crystal, space group, method, magnetic moment [μ_B/atom]
PON, P1, r2SCAN+rVV10, 0.00
orthorhombic IO2Ta, Cmcm, hybrid DFT (HSE06), 0.00
orthorhombic NbSn13, Amm2, DFT (r2SCAN), 0.00
cubic Ir4KO8, F-43m, DFT-PBEsol, 0.04
BaCoSe2, C2/c, r2SCAN+rVV10, 0.00
rhombohedral K3LaTe6, R-3c, r2SCAN+rVV10, 0.00
LuSc2Hf6, R3m, DFT-PBEsol, 0.00
rhombohedral K2NbO6Ru, R-3, DFT (r2SCAN), 0.00
LiLaSnP2, Pnma, DFT (r2SCAN), 0.00
tetragonal Cs3F7Ti, P4/mbm, DFT (r2SCAN), 0.00
tetragonal C2CsFeO6, I-42d, DFT (r2SCAN), 0.00
BaCa2MgSi2O8, P-3, DFT (r2SCAN), 0.00